- molybdenum(110) (Im-3m) on barium magnesium tungstate (110) (Fm-3m): r2SCAN+rVV10 (remark: this method failed a lab check: work of separation) work of separation 1.65 J/m²
- F-43m InAs(110) on I-42d AgGaTe2(110): r2SCAN+rVV10 (remark: not checked against measurements) valence offset (film less substrate) -0.20 eV, conduction offset (film less substrate) -0.79 eV
- Sb substituting for Si at the SiO2/4H-SiC(0001) interface, 1.74×10¹⁴ cm⁻²: r²SCAN (remark: an idealized interface; this method failed its lab check) segregation energy (from the interior of 4H-SiC) -1.06 eV
- zinc(0001) bonded to Hf-terminated strontium hafnate (101): r2SCAN+rVV10 (remark: this method failed a lab check: a work of adhesion's change between two substrates) work of separation 0.85 J/m², work of adhesion (at most twice the metal's surface energy) 0.85 J/m², contact angle 62 degrees
- neodymium monotelluride (100) (Fm-3m) on silver aluminum telluride (110) (I-42d): r2SCAN+rVV10 shortest distance across 2.79 Å, interface dipole -1.16 eV
- interface of Sr0.5Pb0.5ZrO3 with lead hafnate (substrate: PbHfO3(001)): a dielectric-dependent hybrid with spin–orbit coupling hole barrier from the first layer into the second 0.046 eV, calculated first layer's gap 4.290 eV, calculated second layer's gap 3.484 eV
- interface of gallium antimonide with In0.4375Ga0.5625Sb (substrate: Al0.5Ga0.5Sb(001)): HSE06 with spin–orbit coupling electron barrier from the first layer into the second -0.115 eV, hole barrier from the first layer into the second -0.105 eV, calculated first layer's gap 0.533 eV, calculated second layer's gap 0.313 eV
- ScZn contact on zinc oxide (0001): r²SCAN interface energy -3.87 J/m²
- magnesium tetraboride (100) (Pnma) with a tin sesquisulfide (001) (Pnma) overlayer: r2SCAN+rVV10 with HSE06 band edges valence offset (film less substrate) -1.51 eV, conduction offset (film less substrate) -0.96 eV
- La on AlSb(001): r²SCAN interface energy -2.53 J/m²
- film of titanium aluminum carbide 312 (0001) (P63/mmc) on zirconium triselenide (001) (P21/m): r2SCAN+rVV10 with HSE06 band edges (remark: this method failed a lab check: a barrier's change between two metals on one substrate) electron barrier -0.01 eV, hole barrier 0.96 eV
- rhodium(100) (Fm-3m) on BST50(110) (I4mm) [perovskite (100)]: r2SCAN+rVV10 shortest distance across 2.04 Å, interface dipole 0.61 eV